rhombohedral NaBiTi₂O₆ [R3, No. 146] was studied in an optimally tuned hybrid with spin-orbit coupling, where its calculated energy band gap equals 4.1 eV. In experiments on Na0.5Bi0.5TiO3 (alloy, R3c), the optical gap is 3.03 eV (ceramic, direct-gap Tauc plot, UV-visible Tauc plot).
FeOCl-type TiNBr was studied in DD-r2SCANH with spin-orbit coupling, where its calculated energy band gap equals 1.7 eV.
tetragonal SrBi₂Sb₂O₉ [I4/mmm, No. 139] was studied in DFT-HSE06, where its calculated energy band gap equals 2.3 eV.
Within DFT-r2SCAN, orthorhombic RaPt₂O₄ [Pnma, No. 62] is found to have a calculated energy band gap of 1.5 eV.